Calculated properties

Crystal; Symmetry; Method; Magnetization M [μB per atom]
monoclinic AuOBr; C2/c, no. 15; r2SCAN+D4; 0.00
orthorhombic Li2MgF4; Pbam, no. 55; r²SCAN; 0.00
cubic Ti2CoOs; Fm-3m, no. 225; r²SCAN; 0.24
Cs3SbO4; I-43m; r2SCAN+rVV10; 0.00
tetragonal La2MoO6; I4_1/acd, no. 142; r²SCAN; 0.00
Mg(ClO2)2; P21/m; r2SCAN+rVV10; 0.00
triclinic Hg3PoF6; P1, no. 1; optB86b-vdW; 0.00
tetragonal NaZnPO4 (sodium zinc phosphate); I-4, no. 82; GGA-PBEsol; 0.00
Bi2GeSe4; R-3m; r2SCAN+rVV10; 0.00
orthorhombic La3Ir2C2Sb; Pmmm, no. 47; r2SCAN+rVV10; 0.00
tetragonal AgBr5Cl4; I4/m, no. 87; r2SCAN+rVV10; 0.00
K2LiNbO4; C2/m; r²SCAN; 0.00
orthorhombic K2TeOF4; Cmcm, no. 63; r2SCAN+rVV10; 0.00
cinnabar (mercury sulfide); -; HSE06+D3; 0.00
tetragonal LuOCl (lutetium oxychloride); P4/nmm, no. 129; r2SCAN+D4; 0.00
Li2MgSnTe4; I-42m; r²SCAN; 0.00